Calculations on Mg$_4$Si$_3$GeN$_8$ (space group P1) ([010] axis strained uniaxially by -1.2%) with hybrid DFT (HSE06) yield a theoretical smallest direct gap of 5.571 eV.

With hybrid DFT (HSE06), we obtain for LiTaF6 (space group Fm-3m) (on the lattice of LiVF6) a theoretical smallest direct gap of 8.516 eV.

With hybrid DFT (HSE06), we obtain for MgZn$_3$Se$_2$Te$_2$ (space group P3m1) (under an applied pressure of 8 GPa) a theoretical smallest direct gap of 1.988 eV.

With hybrid DFT (HSE06), we obtain for ScAlN$_2$ (scandium aluminum nitride) (space group R3m) (under biaxial strain of -3% in the (11$\bar{2}$0) plane, other dimensions fixed) a theoretical smallest direct gap of 4.380 eV.